Calculated properties

Compound & Symmetry & System & Theory & Remark & Result \\
\hline
Al$_{3}$Ni$_{2}$ & P$\bar{3}$m1 & P bound to the Al vacancy, symmetry-distinct Al site of lowest energy, 5 P–Ni and 6 P–Al contacts & r2SCAN+rVV10 on rescaled r2SCAN geometries & not checked against measurements; includes the vacancy's move to another kind of site & binding energy E$_{b}$ between the vacancy and the P interstitial (zero-point vibrations omitted, positive if binding is favourable) 3.64 eV; P–vacancy binding energy (relative to interstitial P, positive for attraction, with r2SCAN ZPE correction) 3.65 eV \\
titanium(IV) carbide (TiC) & Fm$\bar{3}$m & P bound to the Ti vacancy, P coordination: 4 C, host C off-site & r2SCAN meta-GGA & not checked against measurements; the lowest interstitial has a host atom off its site, which may take a high barrier to reach; in the undisturbed crystal it would dissolve less, bind to vacancies more strongly and perhaps move faster; the lone vacancy reconstructs, with host C displaced off the lattice sites & binding energy E$_{b}$ between the vacancy and the P interstitial (zero-point vibrations omitted, positive if binding is favourable) 5.57 eV; vacancy trapping energy of interstitial phosphorus with zero-point correction (positive when trapping is favorable) 5.56 eV \\